Computed values

m-hafnium oxide, La_Hf–Cu_i center, charge +1, spin 1/2, about C1 symmetry, nucleus: Cu with 4 O at 1.91 to 1.92 Å and 2 Hf at 2.56 Å, part of the defect and with the most spin / HSE06 hybrid DFT (remark: transition-metal guests' couplings missed their lab check; the orbital term is left out, and may be large) / anisotropic part (A∥ − A_iso)/2 of the ⁶³Cu hyperfine interaction: -255 MHz